Simulation summary

Q: What does r2SCAN+rVV10 with HSE06 band edges give for Co_W in 2H-WSe2 (P6_3/mmc, #194)?
A: The zero-phonon energy for hole capture at a centre of charge -1 is 0.76 eV, the relaxation energy for hole capture in charge state -1 is 0.07 eV, the luminescence band maximum for radiative capture of a hole by the defect with charge -1 is 0.69 eV and the 300 K emission peak width (FWHM) for capture of a VBM hole by the -1 charge state is 0.14 eV.